Q: What does PET-OMat-S (machine-learned potential) give for SnZn2SiAs4 (I-42m)?
A: The volume is 24 Å³/atom.